Calculations on HfZrTiS6 (space group P3m1) with HSE06+D3(BJ) yield a calculated smallest valence-to-conduction band gap at the same k-point of 1.069 eV and a harmonic average of the effective mass of holes over crystal directions of 0.552 m₀.
Calculations on TlLiCd3O4 (space group Cm) with HSE06 yield a calculated E_gap of 2.2 eV.
With r2SCAN, we obtain for monoclinic K2HfF4Br2 (space group C2/m) an enthalpy of formation of -3.1 eV/atom.
With PET-OMAD-S+D3(BJ) (machine-learned potential), we obtain for monoclinic K4HCl2Br (space group P2/m) an enthalpy of formation of -1.6 eV/atom.